Q: What does rev-vdW-DF2 give for PS2 (P-3m1)?
A: The magnetic moment is 0.00 Bohr magnetons per atom.

Q: What does ensemble Monte Carlo (on r2SCAN's valleys corrected by HSE06) give for GaInSe3 (Cmc21) (bands: hse06, direction: fastest, kelvin: 300, field: 100, length: 50)?
A: The average electron velocity over the first 50 nm at 100 kV/cm is 1.86 10⁷ cm/s and the μe along the field (Monte Carlo) is 520 cm²/Vs.

Task: estimate the Boltzmann equation in r2SCAN+rVV10 result for Sn2PbGeTe4 (Cm).
Answer: proportion of κL due to wave-like phonon tunnelling at 300 K (Boltzmann equation, r2SCAN) 29.84 %, anisotropy factor κ_lat(max)/κ_lat(min) at T = 300 K from the BTE with the r2SCAN meta-GGA 1.35, lowest principal lattice thermal conductivity at 300 K from the phonon Boltzmann equation with r2SCAN force constants 0.87 W/mK, r2SCAN Boltzmann-equation mean phonon linewidth relative to frequency at 300 K 3.22 % and κl,avg (300 K, phonon BTE, r2SCAN) 1.03 W/mK

Q: What does r²SCAN give for Au4Gd2O9 (P42/mnm)?
A: The ΔHf is -1.34 eV/atom.

Task: estimate the HSE06 result for Zn2GaO2N (Cmc21).
Answer: mean atomic volume 11.7 Å^3/atom

Q: What does GGA-PBEsol give for NaBi2 (Cmmm)?
A: The logarithmically averaged phonon energy ħω_log is 5.3 meV, the clean-limit London penetration depth is 51 nm, the ξ_clean is 190 nm, the Fermi-surface variation of the superconducting energy gap Δ is 38 % and the λ × mean-squared phonon energy is 35 meV².

Q: What does r²SCAN give for Mg5SiO4 (R-3m)?
A: The ΔR between polarizations at 633 nm is 56 points, the average interband ε2 from 800 to 2500 nm is 1.6, the mean absorption cross section per unit volume of a small sphere in water at wavelengths from 700 to 1350 nm is 5.1 μm² per μm³ and the mean absorption cross section per unit volume of a small sphere in water at wavelengths from 400 to 700 nm is 37.3 μm² per μm³.

Task: estimate the r2SCAN+rVV10 result for SnCaSr2BaSeS4 (Cmc21).
Answer: density ρ 4.07 g/cm³, energy relative to competing phases 81 meV/atom and atomisation energy per atom 4.69 eV/atom

Q: What does G0W0 from r2SCAN give for KIn4P4F24Br (I4) (gap: G0W0)?
A: The minimum vertical gap from one-shot GW before the excitonic correction is 7.09 eV.

Task: estimate the derived from displacements and Berry phases for the dielectric response (r2SCAN) result for WCrYO6 (P312).
Answer: lowest polar phonon frequency 123 cm^-1

Task: estimate the r2SCAN+U result for V3CrSr4O12 (Cmmm).
Answer: ΔHf -2.91 eV/atom

Q: What does r2SCAN with the coupling to phonons give for NiTc7 (P-6m2) (spin-orbit: if heavy)?
A: The r2SCAN electronic specific heat coefficient γ, including any spin-orbit correction is 38.94 mJ/(mol K²).

Q: What does r2SCAN+rVV10 give for Au2AgK2 (Immm)?
A: The bulk elastic modulus is 40 GPa.

Q: What does PBE0 give for KOsF6 (R-3)?
A: The ΔHf is -2.31 eV/atom.

Task: estimate the r²SCAN result for SrNb3O8 (Amm2).
Answer: modulus of elasticity in shear 69 GPa and E 186 GPa

Q: What does r²SCAN give for Fe3Mn5Si16 (P4/mmm)?
A: The bulk elastic modulus is 189 GPa.